DFT results

| compound | symmetry | case | functional | remark | result |
|---|---|---|---|---|---|
| Ag₂GeS₂Te | Imm2 | - | r2SCAN | - | directional harmonic mean hole mass ⟨1/mh*⟩⁻¹ 0.181 m0 |
| Hg₂Cd₂MgS₅ | R3m | - | PBEsol | - | directional harmonic mean hole mass ⟨1/mh*⟩⁻¹ 0.180 m0 |
| GaAsO₃ | R3m | - | r2SCAN | - | directional harmonic mean hole mass ⟨1/mh*⟩⁻¹ 1.617 m0 |
| VCu₃Se₂Te₂ | I4̄m2 | - | r2SCAN | - | directional harmonic mean hole mass ⟨1/mh*⟩⁻¹ 0.491 m0; energy relative to the Cmm2 ordering 5.070 meV atom⁻¹ |
| SnBi2PbO6 | R3 | on the lattice of FeBi2PbO6 | PBEsol | - | directional harmonic mean hole mass ⟨1/mh*⟩⁻¹ 0.865 m0 |
| beta-cristobalite SiO₂ | I4̄2d | -1.2% (100) biaxial strain | optB88-vdW | - | directional harmonic mean hole mass ⟨1/mh*⟩⁻¹ 3.095 m0 |
| ZnB2O4 | I4/m | - | r2SCAN | - | directional harmonic mean hole mass ⟨1/mh*⟩⁻¹ 2.004 m0 |
| CdBr₃ | C2 | - | r2SCAN | doubtful: it relaxed to a cell whose proportions differ from the given one's by over 8% | directional harmonic mean hole mass ⟨1/mh*⟩⁻¹ 2.301 m0 |